DFT results

dielectric-dependent range-separated hybrid r2SCAN run on an adatom of Hf on free-standing monolayer 2H-WSe2 finished: favored charge state with the Fermi energy at the gap centre = 1 e, most positive thermodynamically stable charge = 1 e, lower end of the range of stable charges = -1 e
rev-vdW-DF2 run on Ni on S's site in free-standing monolayer 2H-MoS2 finished: favored charge state with the Fermi energy at the gap centre = 0.00 e
HSE06 run on vacancy of S in free-standing monolayer WS2 (2H) under 2% biaxial compression finished: favored charge state with the Fermi energy at the gap centre = 0.00 e, most positive thermodynamically stable charge = 0.00 e, lower end of the range of stable charges = -1 e
HSE06 run on gold adatom on free-standing monolayer hexagonal BN finished: favored charge state with the Fermi energy at the gap centre = 0.00 e, most positive thermodynamically stable charge = 1 e, lower end of the range of stable charges = -1 e
HSE06 run on an adatom of Se on free-standing monolayer 2H-MoTe2 (remark: a charge is only barely stable) finished: favored charge state with the Fermi energy at the gap centre = 0.00 e, most positive thermodynamically stable charge = 0.00 e, lower end of the range of stable charges = -1 e
dielectric-dependent range-separated hybrid r2SCAN run on substitutional Bi on the In site in freestanding InSe monolayer finished: favored charge state with the Fermi energy at the gap centre = 0.00 e, most positive thermodynamically stable charge = 2 e, lower end of the range of stable charges = -1 e
dielectric-dependent range-separated hybrid r2SCAN run on Te_Se in free-standing monolayer penta-PdSe2 finished: favored charge state with the Fermi energy at the gap centre = 0.00 e, q of the only stable charge state = 0.00 e
r2SCAN+rVV10 run on a vacancy of Se beside a vacancy of Se in the same plane in free-standing monolayer GeSe (puckered) finished: favored charge state with the Fermi energy at the gap centre = 0.00 e
dielectric-dependent range-separated hybrid r2SCAN run on Ir on Pt's site in free-standing monolayer 1T-PtSe2 finished: favored charge state with the Fermi energy at the gap centre = -1 e, most positive thermodynamically stable charge = 1 e, lower end of the range of stable charges = -1 e
dielectric-dependent range-separated hybrid r2SCAN run on substitutional defect Hf_Zr in an unsupported 1T-ZrSe2 sheet one monolayer thick finished: favored charge state with the Fermi energy at the gap centre = 0.00 e, q of the only stable charge state = 0.00 e
rev-vdW-DF2 run on an adatom of H on free-standing monolayer SnSe (puckered) finished: favored charge state with the Fermi energy at the gap centre = 0.00 e
dielectric-dependent range-separated hybrid r2SCAN run on Sb adatom defect in free-standing monolayer MoSe2 (2H phase) finished: favored charge state with the Fermi energy at the gap centre = 0.00 e, most positive thermodynamically stable charge = 1 e, lower end of the range of stable charges = -1 e
r2SCAN+rVV10 run on S-for-Ge substitution in suspended single-layer GeS with puckered (phosphorene-like) structure finished: favored charge state with the Fermi energy at the gap centre = 0.00 e
rev-vdW-DF2 run on an adatom of K on free-standing monolayer GaS finished: favored charge state with the Fermi energy at the gap centre = 1 e
dielectric-dependent range-separated hybrid r2SCAN run on substitutional defect Sn_S in an unsupported 1T-SnS2 sheet one monolayer thick (remark: a further charge may be stable) finished: favored charge state with the Fermi energy at the gap centre = 1 e, most positive thermodynamically stable charge = 2 e, lower end of the range of stable charges = -2 e
dielectric-dependent range-separated hybrid r2SCAN run on S on the Mo sublattice in 2D Janus MoSSe (2H, free-standing monolayer) finished: favored charge state with the Fermi energy at the gap centre = 0.00 e, most positive thermodynamically stable charge = 1 e, lower end of the range of stable charges = -1 e
dielectric-dependent range-separated hybrid r2SCAN run on interstitial O inside the layer in free-standing monolayer BiOCl (remark: a further charge may be stable; a charge is only barely stable) finished: favored charge state with the Fermi energy at the gap centre = 0.00 e, most positive thermodynamically stable charge = 2 e, lower end of the range of stable charges = -1 e
dielectric-dependent range-separated hybrid r2SCAN run on substitutional C on the O site in freestanding SnO monolayer (remark: a further charge may be stable) finished: favored charge state with the Fermi energy at the gap centre = -1 e, most positive thermodynamically stable charge = 2 e, lower end of the range of stable charges = -2 e